DFT results

When bis(ethylcyclopentadienyl)ruthenium adsorbed on a full inhibitor layer of butanal (bound by butanal → C4H7O* + ½ H2; 3.8 per nm²) on Ru(0001) (clean surface) (1.57 nm² cell, gas at 10 Pa) is calculated with transition-state theory on optB88-vdW//r2SCAN+rVV10 (remark: not checked against measurements; with estimated vibrations), the common logarithm of the fraction of sites occupied by the intact molecule at equilibrium at 250 °C, disregarding reactions is -5.9.

When Mo(CO)6 adsorbed on a full inhibitor layer of HCOOH (bound by HCOOH + OH* → CHO2* + H2O; 4.5 per nm²), less one molecule per cell, on non-crystalline Al2O3 with 7.2 surface OH groups per square nanometer (1.11 nm² cell, gas at 10 Pa) is calculated with transition-state theory on HSE06-D3(BJ)//r2SCAN+rVV10 (remark: not checked against measurements; one patch of a glass that a learned potential made; the slab has a lower form; with estimated vibrations), the common logarithm of the fraction of sites occupied by the intact molecule at equilibrium at 250 °C, disregarding reactions is -6.2.

When MoCl5 adsorbed on amorphous MoO3 with 4.1 OH/nm² (model of the native oxide on Mo) (1.46 nm² cell, gas at 10 Pa) is calculated with transition-state theory on r2SCAN+rVV10 (remark: not checked against measurements; one patch of a glass that a learned potential made), the common logarithm of the fraction of sites occupied by the intact molecule at equilibrium at 250 °C, disregarding reactions is -3.3.

When dichlorobis(cyclopentadienyl)hafnium adsorbed on a full inhibitor layer of bis(dimethylamino)dimethylsilane (bound by SiMe2(NMe2)2 → SiC4H12N* + C2H6N*; 1.3 per nm²), less one molecule per cell, on W(110) (clean surface) (1.48 nm² cell, gas at 10 Pa) is calculated with transition-state theory on r2SCAN+rVV10 (remark: not checked against measurements; with estimated vibrations), the common logarithm of the fraction of sites occupied by the intact molecule at equilibrium at 250 °C, disregarding reactions is 0.0.

We ran transition-state theory on ωB97M-V//r2SCAN+rVV10 on (cyclopentadienyl)tris(dimethylamido)hafnium adsorbed on a full inhibitor layer of benzotriazole (bound by benzotriazole + OH* → C6H4N3* + H2O; 2.1 per nm²) on amorphous SiO2 with 4.1 OH per nm² (1.45 nm² cell, gas at 10 Pa) (remark: not checked against measurements; one patch of a glass that a learned potential made; the slab has a lower form; with estimated vibrations) and found that its common logarithm of the fraction of sites occupied by the intact molecule at equilibrium at 250 °C, disregarding reactions is -5.2.

When Mo(CO)6 adsorbed on a full inhibitor layer of benzotriazole (bound by benzotriazole + NH2* → C6H4N3* + NH3; 3.4 per nm²) on amorphous Si3N4 surface with 4.3 NH2 nm⁻² and 4.3 NH nm⁻² (1.16 nm² cell, gas at 10 Pa) is calculated with transition-state theory on ωB97M-V//r2SCAN+rVV10 (remark: not checked against measurements; one patch of a glass that a learned potential made; the slab has a lower form; with estimated vibrations), the common logarithm of the fraction of sites occupied by the intact molecule at equilibrium at 250 °C, disregarding reactions is -6.6.

We ran transition-state theory on r2SCAN+rVV10 on bis(ethylcyclopentadienyl)ruthenium adsorbed on a full inhibitor layer of (dimethylamino)trimethylsilane (bound by SiMe3(NMe2) + H* → SiC3H9* + C2H7N; 2.5 per nm²) on non-crystalline RuO2 skin on Ru(0001) carrying 3.8 OH groups per nm² (native oxide of ruthenium, modelled) (1.57 nm² cell, gas at 10 Pa) (remark: not checked against measurements; one patch of a glass that a learned potential made; with estimated vibrations) and found that its common logarithm of the fraction of sites occupied by the intact molecule at equilibrium at 250 °C, disregarding reactions is -8.3.

We ran transition-state theory on r2SCAN+rVV10 on Mo(C6H6)2 adsorbed on a full inhibitor layer of butanethiol (bound by BuSH → C4H9S* + ½ H2; 5.6 per nm²) on clean TiN (100) facet (1.78 nm² cell, gas at 10 Pa) (remark: not checked against measurements; a structure isn't fully relaxed; its electronic state is in doubt; the reference layer relaxed to a lower form; with estimated vibrations) and found that its common logarithm of the fraction of sites occupied by the intact molecule at equilibrium at 250 °C, disregarding reactions is -10.0.

When bis(tert-butylimido)bis(dimethylamido)molybdenum adsorbed on a full inhibitor layer of ethanol (bound by EtOH → C2H5O* + ½ H2; 5.9 per nm²), less one molecule per cell, on Mo(110) (clean surface) (1.54 nm² cell, gas at 10 Pa) is calculated with transition-state theory on optB88-vdW//r2SCAN+rVV10 (remark: not checked against measurements; the reference layer relaxed to a lower form; with estimated vibrations), the common logarithm of the fraction of sites occupied by the intact molecule at equilibrium at 250 °C, disregarding reactions is -7.3.

When methanesulfonic acid adsorbed on amorphous HfO2 with 6.7 OH per nm² (1.19 nm² cell, gas at 10 Pa) is calculated with transition-state theory on optB88-vdW//r2SCAN+rVV10 (remark: not checked against measurements; one patch of a glass that a learned potential made), the common logarithm of the fraction of sites occupied by the intact molecule at equilibrium at 250 °C, disregarding reactions is -2.5.

When bis(ethylcyclopentadienyl)ruthenium adsorbed on a full inhibitor layer of 3-hexyne (bound by hexyne → C6H9* + ½ H2; 2.7 per nm²) on Cu(111) (clean surface) (1.48 nm² cell, gas at 10 Pa) is calculated with transition-state theory on r2SCAN+rVV10 (remark: not checked against measurements; with estimated vibrations), the common logarithm of the fraction of sites occupied by the intact molecule at equilibrium at 250 °C, disregarding reactions is -8.7.